MACE-MPA-0 (machine-learned potential) run on Mg₂SnZrS₂O₄ [I4/m] (remark: without LO-TO splitting) finished: maximum zone-center phonon frequency (no LO-TO splitting) = 765 1/cm
PBEsol run on Mg₂B [P4₂/mnm] finished: calculated bandgap = 0.0 eV
PBE run on Ta₂CrN₃ [P6̄2m], at 12 GPa finished: electronic density of states near the Fermi level (within about 0.2 eV) = 0.279 states/eV per atom, spin polarization near the Fermi level = 57.87 %, largest atomic spin magnetic moment = 1.300 Bohr magnetons
LDA run on AuAlBr4 [R-3m] finished: atomic volume = 24 A^3/atom